First-principles data

ZnAg4Pd5 [#123]; r2SCAN; density of states within about 0.2 eV of the Fermi level 0.335 states/eV per atom
Sn3Nb4(101) surface [#139], 3.5 Å film; PET-OMat-S (machine-learned potential); surface energy 1.50 J/m2
Zn2Pb3S5(010) surface [#12], 6.1 Å film; HSE06; surface energy 0.37 J/m2
Co2Sn3 [P63/mmc]; r2SCAN+rVV10; calculated band gap 0.00 eV